{"compound": "C4H6LiN3O6", "space_group": "P-1", "method": "r2SCAN+rVV10", "VB1–VB2 splitting [eV]": 0.00}
{"compound": "calcium zinc arsenide Ca2Zn2As3", "space_group": "C2/m", "method": "r²SCAN", "VB1–VB2 splitting [eV]": 0.33}
{"compound": "yttrium magnesium telluride Y2MgTe4", "space_group": "C2/m", "method": "r2SCAN+rVV10", "VB1–VB2 splitting [eV]": 0.00}
{"compound": "barium tin tantalum oxide Ba3SnTa2O9", "space_group": "P-3m1", "method": "r²SCAN", "VB1–VB2 splitting [eV]": 2.31}
{"compound": "lead protactinium oxide PbPa2O6", "space_group": "P-3m1", "method": "r²SCAN", "VB1–VB2 splitting [eV]": 1.02}
{"compound": "potassium sodium scandium bromide KNa2ScBr6", "space_group": "R3", "method": "r2SCAN+rVV10", "VB1–VB2 splitting [eV]": 0.00}
{"compound": "CsRb3Hg2Pb2", "space_group": "Pm", "method": "r²SCAN", "VB1–VB2 splitting [eV]": 0.33}
{"compound": "Ba2ZnH6", "space_group": "Fm-3m", "method": "r²SCAN", "VB1–VB2 splitting [eV]": 1.78}
{"compound": "YIn2GaS6", "space_group": "C2/c", "method": "r2SCAN+rVV10", "VB1–VB2 splitting [eV]": 0.21}
{"compound": "C16H17IN2O3", "space_group": "P-1", "method": "r2SCAN+rVV10", "VB1–VB2 splitting [eV]": 0.00}
{"compound": "BaSe2S", "space_group": "Cc", "method": "r2SCAN+rVV10", "VB1–VB2 splitting [eV]": 0.42}
{"compound": "AsPO5", "space_group": "P2_12_12_1", "method": "r²SCAN", "VB1–VB2 splitting [eV]": 0.00}
{"compound": "Dy2O2S", "space_group": "P-3m1", "method": "r²SCAN", "VB1–VB2 splitting [eV]": 0.00}
{"compound": "C20H14Br2", "space_group": "P2_1/c", "method": "r2SCAN+rVV10", "VB1–VB2 splitting [eV]": 0.00}
{"compound": "lutetium indium fluoride LuInF6", "space_group": "Fm-3m", "method": "r²SCAN", "VB1–VB2 splitting [eV]": 0.00}
{"compound": "molybdenum oxytetrachloride", "space_group": "P-1", "method": "r2SCAN+rVV10", "VB1–VB2 splitting [eV]": 0.00}
{"compound": "K3AuSe2", "space_group": "R-3c", "method": "r2SCAN+rVV10", "VB1–VB2 splitting [eV]": 0.00}
{"compound": "BaLa2Se4", "space_group": "Cmcm", "method": "r2SCAN+rVV10", "VB1–VB2 splitting [eV]": 0.05}
{"compound": "intermetallic Rb3AlBi2", "space_group": "Ibam", "method": "r2SCAN+rVV10", "VB1–VB2 splitting [eV]": 0.13}
{"compound": "ZnAl2B28", "space_group": "P1", "method": "r²SCAN", "VB1–VB2 splitting [eV]": 0.03}
{"compound": "sodium copper chloride NaCuCl2", "space_group": "Pnma", "method": "r²SCAN", "VB1–VB2 splitting [eV]": 0.00}
{"compound": "promethium thulium sulfide Pm3TmS6", "space_group": "R-3", "method": "r2SCAN+rVV10", "VB1–VB2 splitting [eV]": 0.00}
{"compound": "cesium potassium sodium bromide Cs2K3NaBr6", "space_group": "C2/m", "method": "r2SCAN+rVV10", "VB1–VB2 splitting [eV]": 0.01}
{"compound": "montebrasite (LiAl(PO4)(OH))", "method": "r²SCAN", "VB1–VB2 splitting [eV]": 0.14}
{"compound": "cesium nitrate", "space_group": "Pmmn", "method": "r²SCAN", "VB1–VB2 splitting [eV]": 0.00}
{"compound": "Rb3SiF7", "space_group": "P4/mbm", "method": "r²SCAN", "VB1–VB2 splitting [eV]": 0.00}
{"compound": "sodium silver zinc chloride Na3Ag3ZnCl8", "space_group": "R-3m", "method": "r²SCAN", "VB1–VB2 splitting [eV]": 0.00}
{"compound": "cesium lanthanum samarium telluride Cs3LaSm2Te6", "space_group": "C2/m", "method": "r2SCAN+rVV10", "VB1–VB2 splitting [eV]": 0.00}
{"compound": "PbB12H12", "space_group": "P31c", "method": "r²SCAN", "VB1–VB2 splitting [eV]": 0.00}
{"compound": "Rb5I4Br", "space_group": "I4/mmm", "method": "r2SCAN+rVV10", "VB1–VB2 splitting [eV]": 0.00}
{"compound": "dietzeite (Ca2CrO4(IO3)2·H2O)", "method": "r²SCAN", "VB1–VB2 splitting [eV]": 0.00}
{"compound": "barium thorium tungsten nitride BaThWN4", "space_group": "P2_1/m", "method": "r²SCAN", "VB1–VB2 splitting [eV]": 0.08}